{"compound": "rock-salt BaO with 2 Mg for Ba in 16 formula units", "system": "one quasi-random cell, stress-free, space group Cm", "method": "r2SCAN+rVV10", "remark": "not checked against measurements", "avg. bond distance for Mg [Å]": 1.962, "minimum Mg bond distance d_min [Å]": 1.948, "Mg effective coordination number": 3, "maximum Mg displacement from the ideal position [Å]": 1.06, "avg. bond distance for Ba [Å]": 2.725, "minimum Ba bond distance d_min [Å]": 2.497}